First-principles data

r2SCAN predicts that Mo diffusion along the Σ3 (112)[1-10] symmetric tilt grain boundary in bcc W (remark: this method missed its lab check) has a segregation energy from its most stable site in bulk W (negative if bound) of -0.05 eV.